First-principles data

LAK run on SbNb2VO10 (Pm, No. 6) (remark: doubtful: it includes the strain energy of another functional's geometry) finished: formation energy per atom = -2.48 eV per atom